Compound; Space group; System; Theory; Remark; Result; experiment
B5P2AsSb2; R3m; (11-20) surface, 6.9 Å film; BLYP+D3(BJ); -; calculated band gap 0.54 eV; -
filled skutterudite CeRu4P12; -; neutral ruthenium-site vacancy, 34-atom cell; ωB97X; doubtful; "calculated widest gap near the Fermi level 2.922 eV; calculated gap between filled and empty levels 2.922 eV"; undoped CeRu4P12 (filled skutterudite, Im-3): band gap = 0.09 eV (resistivity)
Zn2STe(11-20) surface; R3m; 6.1 Å film; HSE06@PBE; -; calculated smallest direct gap 2.781 eV; -
MgSnSi2O6; -; neutral magnesium on the silicon site in a sheet, 30-atom cell; SCAN+rVV10; doubtful; electron affinity 4.37 eV; -
Sc2GaAl2N5; Imm2; neutral aluminum-site vacancy (site 2 of 2), 50-atom cell; hybrid DFT (HSE06); -; "calculated widest gap near the Fermi level 1.078 eV; calculated gap between filled and empty levels 0.730 eV; net spin moment of the cell 3 μB; largest spin moment on one atom 0.663 μB"; -
PtAg3; Pm-3m; Pd substituting for Pt, 1 in 8; rSCAN; -; density of states within about 0.4 eV of the Fermi level 0.291 states/eV per atom; -
Y2RhSn; P21/m; (010) surface, 5.8 Å film; TM; -; calculated band gap 0.00 eV; -
TiPdGe; P-62m; Hf substituting for Ti, 16.7% Hf; hybrid DFT (HSE06); -; density of states within about 0.4 eV of the Fermi level 0.321 states/eV per atom; -